Mn3Sn (Pm-3n) was studied in DFT (LDA) (remark: not the ground state; doubtful: it includes the strain energy of another functional's geometry), where its ΔEf equals 0.52 eV per atom.
Within DFT-PBEsol, AlRuCo₇Ta₃ (P3m1) is found to have a ΔEf of -0.28 eV per atom.
Within SCAN, Pt₂CoSc₃ (P4/mmm) (-0.75% isotropic strain within the (001) plane) (remark: doubtful) is found to have a magnetic moment per atom of 0.16 Bohr magnetons per atom.
Within DFT (r2SCAN), CuLa₂BaS₅ (I4/mcm) is found to have a computed bandgap of 0.00 eV.
Within PET-OMat-S (machine-learned potential), Ge₂Si₇C (R3m) is found to have a volume of 19.1 Å³/atom.
Sn₆CuAu₃Ni₂ (P3̄1m) (ordering with P3̄1m symmetry, 33% of pairs unlike) was studied in DFT-PBEsol, where its volume equals 19.5 Å³/atom.
Within r2SCAN+D3(BJ), TiNAt (Pmmn) is found to have a Voigt–Reuss–Hill shear modulus of 31.75 GPa, a Young's modulus (Voigt–Reuss–Hill average) of 78.15 GPa and a polycrystalline Poisson's ratio ν (Hill average) of 0.231.
Within MACE-MPA-0 (machine-learned potential), Cu₂Ni₇ (P6̄2m) is found to have an elastic constant C44 of 39.34 GPa, a polycrystalline Poisson's ratio ν (Hill average) of 0.337, a vL (polycrystal) of 5.415 km/s, a transverse wave speed cT in a polycrystalline solid of 2.687 km/s and a θD from elastic constants of 402.1 K.